{"formula": "(100)-oriented Pt2GeSi2 surface", "sg": "P21/m", "case": "t_film = 11.9 Å", "xc": "r2SCAN+SOC", "density of states within about 0.2 eV of the Fermi energy [states/eV per atom]": 0.396}
{"formula": "(100)-oriented LaPd2Ga2 surface", "sg": "P4/nmm", "case": "t_film = 6.6 Å", "xc": "r2SCAN meta-GGA", "surface formation energy [J/m^2]": 1.1}
{"formula": "Ba3CaZn2N2Sb2", "sg": "Pm", "xc": "DFT (PBEsol)", "remark": "doubtful: the gap is so narrow that the bands may be inverted", "hole effective mass (harmonic mean over directions) [m_e]": 0.208}
{"formula": "Au2Ag7Ga2", "sg": "C2/m", "xc": "PET-MAD-S 1.6 (machine-learned potential)", "bulk modulus K [GPa]": 84}
{"formula": "Cu2SnTe3", "sg": "Cm", "case": "tin-site platinum, 1/5 substitution", "xc": "DFT (PBEsol)", "density of states within about 0.4 eV of the Fermi energy [states/eV per atom]": 0.328}
{"formula": "CsCrSe2", "sg": "R3m", "xc": "r2SCAN meta-GGA", "magnetic moment per atom [Bohr magnetons per atom]": 0.8}
{"formula": "YNb2Fe2", "sg": "I4/mmm", "case": "neutral iron vacancy, calculated in a cell of 25 atoms", "xc": "r2SCAN meta-GGA", "remark": "doubtful", "avg. 1NN radial relaxation around the defect (+ outward, − inward) [Å]": -0.357, "maximum change in position of a host atom [Å]": 1.067}
{"formula": "(110)-oriented Fe4Pt surface", "sg": "I4/m", "case": "t_film = 13.8 Å", "xc": "HSE06 hybrid DFT", "remark": "doubtful: it includes the strain energy of another functional's geometry", "surface formation energy [J/m^2]": 2.2}
{"formula": "MoMnCo2", "sg": "P4/mmm", "case": "neutral hydrogen interstitial defect, relative to the pure elements, supercell of 32 atoms", "xc": "r2SCAN meta-GGA", "remark": "doubtful", "formation energy [eV]": 0.1}
{"formula": "(10-10)-oriented MgSn5 surface", "sg": "P-62m", "case": "t_film = 4.9 Å", "xc": "BEEF-vdW", "remark": "doubtful: it includes the strain energy of another functional's geometry", "surface formation energy [J/m^2]": 0.3}
{"formula": "Li2Pb2S3", "sg": "C2/m", "xc": "DFT-LDA", "remark": "doubtful: it relaxed to a cell whose proportions differ from the given one's by over 8%", "hole effective mass (harmonic mean over directions) [m_e]": 0.534}
{"formula": "(11-20)-oriented BaVRuO6 surface", "sg": "P312", "case": "t_film = 10.2 Å", "xc": "HSE06 hybrid DFT", "remark": "not the ground state", "theoretical band gap Eg [eV]": 2.1}
{"formula": "cesium hexafluorobromate(V)", "sg": "R-3m", "case": "bromine-site tellurium, 1/4 substitution", "xc": "r2SCAN meta-GGA", "theoretical largest energy gap near the Fermi level [eV]": 1.986, "theoretical ε(lowest unoccupied) − ε(highest occupied) [eV]": 0.820}
{"formula": "ThCuPO", "sg": "P4/nmm", "case": "(100) surface, 5.8 Å film", "xc": "MACE-MPA-0 (machine-learned potential)", "surface formation energy [J/m^2]": 1.4}
{"formula": "Ti2WGe2", "sg": "P4/mbm", "case": "titanium-site hafnium, 1/12 substitution", "xc": "HSE06 hybrid DFT", "density of states within about 0.4 eV of the Fermi energy [states/eV per atom]": 0.308}
{"formula": "digallium pentatelluride", "sg": "I4/m", "case": "gallium-site hafnium, 1/8 substitution", "xc": "HSE06 hybrid DFT", "remark": "doubtful: it includes the strain energy of another functional's geometry", "substitution energy [eV]": 0.4}